Simulation summary

r²SCAN+rVV10 gives Y5Al2Bi in I4/mcm a net magnetization of 0.00 μB per atom.
r2SCAN gives Ca26MgO54 in #139 a net magnetization of 0.00 μB per atom.